Task: estimate the rev-vdW-DF2//r²SCAN+rVV10 result for the reaction O-H* + PCl3 → O-PCl2* + HCl on amorphous Si₂N₂O (1.7 NH₂/nm², 3.4 OH/nm², 3.4 NH/nm²) (1.18 nm² supercell) (remark: not checked against measurements; its edge-sharing tetrahedra may be unusually reactive; one patch of a glass that a learned potential made; the adsorbed by-product has given its proton to another atom; the slab has a lower form).
Answer: reaction energy from the separated reactants to the adsorbed products -1.14 eV and by-product desorption energy 0.85 eV

Task: estimate the rev-vdW-DF2 result for the elementary step CCHCCHCHCHCO* + * → CCHCHCHCCHC* + O* on Rh(111) (remark: not checked against measurements).
Answer: reaction energy with each species adsorbed separately -0.11 eV

Task: estimate the optB88-vdW//rev-vdW-DF2 result for the reaction Ru(EtCp)* + H* → Ru* + EtCpH* on Ru(10-11) (EtCpH: 1-ethylcyclopentadiene) (remark: this method puts whole depositions too far uphill).
Answer: reaction energy with each species adsorbed separately 0.67 eV

Q: What does r²SCAN+rVV10//rev-vdW-DF2 give for detachment of the CCHCHCHCHCH ring from Mo(cyclo[CCHCHCHCHCH])(CO)₃* on Mo(110), with the ring and Mo(CO)₃ both remaining adsorbed (remark: this method puts whole depositions too far uphill)?
A: The reaction energy with each species adsorbed separately is -0.56 eV.

Task: estimate the r²SCAN+rVV10//rev-vdW-DF2 result for H atom transfer from adsorbed CH₃CC to the Si-terminated (112) surface of tetragonal MoSi₂, leaving CH₂CC* (remark: not checked against measurements; the surface itself rearranges).
Answer: reaction energy with each species adsorbed separately 0.41 eV

Task: estimate the ωB97M-V//r²SCAN+rVV10 result for the reaction [C4H7O2]* + Mo(CO)6 → [C4H7O2]Mo(CO)5* + CO at a full inhibitor layer of butanoic acid (bound by nPrCOOH + OH* → C4H7O2* + H2O; 4.5 per nm²), less one molecule per cell, on amorphous Al2O3 with 7.2 OH per nm² (1.11 nm² cell) (remark: not checked against measurements; one patch of a glass that a learned potential made; the reference layer relaxed to a lower form; the slab has a lower form).
Answer: reaction energy from the separated reactants to the adsorbed products 0.18 eV and E(separated products) − E(separated reactants) 0.26 eV

Q: What does rev-vdW-DF2 on r²SCAN+rVV10 geometries give for the reaction Si-N + H2O → Si-OH + H-N of one molecule with one Si-N bond in hydrogenated amorphous SiCN with 39 atomic percent hydrogen (simulated as Si₃₆N₂₂C₂₈H₅₄) (site-averaged over 3 representative bonds) (remark: the same calculation in r2SCAN+rVV10 missed its lab check on reaction energies; the glass is a bond-switching model; at some sites the attacked bond doesn't fully break)?
A: The ΔE_rxn (vs. free molecule + empty glass, negative = favourable) is 0.62 eV.

Task: estimate the RPBE//rev-vdW-DF2 result for the reaction Ta(NH3)F4* → Ta(NH2)(HF)F3* on N-terminated ε-TaN(10-11) (remark: this method puts whole depositions too far uphill).
Answer: reaction energy with each species adsorbed separately 0.92 eV

Q: What does optB88-vdW//rev-vdW-DF2 give for the reaction AlCpCl* → AlCl* + (Cp)* on Al-terminated RuAl(100) (remark: this method puts whole depositions too far uphill)?
A: The reaction energy with each species adsorbed separately is 0.09 eV.

Q: What does r²SCAN+rVV10 give for the reaction In-O + H2O → In-OH + H-O of one molecule with one In-O bond in amorphous phase of InGaZnO₄ (lowest identified by screening such bonds) (remark: this method missed its lab check on reaction energies; a learned potential made the glass; the search is unsure in glasses with a metal; the attacked bond doesn't fully break)?
A: The ΔE_rxn (vs. free molecule + empty glass, negative = favourable) is -0.80 eV.

Q: What does optB88-vdW//r²SCAN+rVV10 give for the reaction N-H* + MoCl5 → N-MoCl4* + HCl at a full inhibitor layer of butylamine (bound by BuNH2 → C4H11N*; 1.7 per nm²), less one molecule per cell, on amorphous Si₃N₄ with surface densities of 4.3 NH₂ and 4.3 NH per nm² (1.16 nm² supercell) (remark: not checked against measurements; its edge-sharing tetrahedra may be unusually reactive; one patch of a glass that a learned potential made; the separated products may be too high; the slab has a lower form)?
A: The E(separated products) − E(separated reactants) is -0.94 eV.

Q: What does r²SCAN+rVV10 give for the reaction SiH3* + H* → SiH2* + H2(g) (elimination from an adsorbed fragment; the group's H leaves with the other site's H) at the two atoms of one dimer (Ge-SiH3 and Ge-H) on otherwise H-covered Ge(001)-2×1 (2.56 nm² cell) (remark: not checked against measurements)?
A: The energy of reaction to the separated products, best of the sites examined is 1.19 eV.

Q: What does rev-vdW-DF2//r²SCAN+rVV10 give for the reaction SiHCl(g) → SiHCl* (addition to dangling bonds; the Si atom bridges the two sites) at neighbouring atoms of two dimers in one row (bare Si and bare Si) on clean Si(001)-(2×1) surface (2.36 nm² surface cell) (remark: not checked against measurements; a state with two lone dangling bonds may have a lower, spin-polarized form)?
A: The energy of the product relative to the separated reactants is -2.72 eV.

Q: What does r²SCAN+rVV10//rev-vdW-DF2 give for cleavage of hydrogen from surface-bound CF₃CHCHC(CF₃)O, with CF₃CCHC(CF₃)O and H both staying adsorbed, on θ-CuAl₂(001) terminated by aluminum (remark: not checked against measurements; the surface itself rearranges)?
A: The reaction energy with each species adsorbed separately is 0.77 eV.

Q: What does r²SCAN+rVV10//rev-vdW-DF2 give for the decomposition CH₃CH* → CH₃C* + H* over Si-terminated PtSi(011), indexed with b < a < c (remark: not checked against measurements; the surface itself rearranges)?
A: The reaction energy with each species adsorbed separately is 0.20 eV.

Q: What does rev-vdW-DF2//r²SCAN+rVV10 give for the reaction O-H* + MoO2Cl2 → O-MoO2Cl* + HCl at a full inhibitor layer of acetylacetone (enol) (bound by Hacac + OH* → C5H7O2* + H2O; 3.3 per nm²), less one molecule per cell, on amorphous HfO₂ surface with an OH density of 6.7 nm⁻² (1.19 nm² supercell) (remark: not checked against measurements; one patch of a glass that a learned potential made)?
A: The E(separated products) − E(separated reactants) is -0.08 eV.